| formula | space group | case | theory | result |
|---|---|---|---|---|
| AuGeNbO₅ | P3, #143 | - | DFT-r2SCAN | cell volume per atom 12.0 Å³ per atom |
| Ca₄Ru₃VO₁₄ | C2, #5 | - | r²SCAN+U | largest site-resolved magnetic moment 1.41 μ_B; magnetisation μ_0M 0.00 T; FM stabilisation energy against the most favourable competing order -83 meV per magnetic atom |
| BAsO₃ | P-1, #2 | - | r²SCAN+rVV10 | formation energy per atom -1.84 eV/atom |
| Ba₂SbI | R-3m, #166 | - | HSEsol | magnetic moment per atom 0.00 μ_B/atom |
| Cr2Mn2Fe2Si5 | Ibam | double counting: fixed, kelvin: 600 | PBEsol+DMFT at 600 K with a fixed double counting | share of the density of states projected onto magnetic ions at the poorer gap edge in dynamical mean-field theory (0 if there is no gap or a wide band sets it) 0.00 % |
| GeB₂Se₅ | C222₁, #20 | - | r²SCAN+rVV10 | magnetic moment per atom 0.00 μ_B/atom |
| AlTi4N3 | P63/mmc | (20-23) surface | DFT-r2SCAN | surface energy per unit area 2.24 J m-2 |
| V₃O₄ | I4₁md, #109 | - | r²SCAN+U | largest site-resolved magnetic moment 1.81 μ_B; magnetisation μ_0M 0.00 T; FM stabilisation energy against the most favourable competing order -68 meV per magnetic atom |
| Sr₃VSb₃ | P2₁/c, #14 | - | DFT-r2SCAN | formation energy per atom -0.93 eV/atom |
| Na₂VCoH₆ | Fm-3m, #225 | - | r²SCAN+rVV10 | formation energy per atom -0.19 eV/atom |
| SrMgIn₂O₅ | Pnnm, #58 | - | DFT-r2SCAN | density 6.13 g cm⁻³; signed distance to the hull of all other phases (positive above) 81 meV atom⁻¹; cohesive energy per atom 4.82 eV/atom |
| Ga₂TaO₅ | Pnnm, #58 | - | DFT-r2SCAN | formation energy per atom -2.31 eV/atom |